First-principles data

| Crystal | Space group | Case | Theory | Remark | Result |
|---|---|---|---|---|---|
| Ag | Fm-3m | Cu on Ag's site at the coherent twin boundary on (111) | PBEsol on rescaled r2SCAN geometries (VASP) | not checked against measurements | segregation energy at the site closest to the fault plane (negative = bound) 0.004 eV |
| single C-for-Al substitution in the terminating Al plane of NiAl(100) | - | relaxed C position: off-site | rev-vdW-DF2 | this method missed its lab check on pure metals; reference state: a host atom moved far off its site; reference state: metastable, as a structure with a displaced host atom lies lower | segregation energy relative to the equivalent site 5.7 Å below the surface (negative if this site is favored) -2.46 eV |